Calculated properties

With optB88-vdW, we obtain for the point defect I$_{Se}$ in rock-salt PbSe [No. 225] (substituted fraction x = 1/16) (remark: doubtful) a substitutional energy of -0.10 eV. With LDA, we obtain for Bi substituting for Se (site 4 of 4) in NbWMo2Se8 [P-6m2] (1 in 24) (remark: doubtful: it includes the strain energy of another functional's geometry) a substitutional energy of 2.46 eV.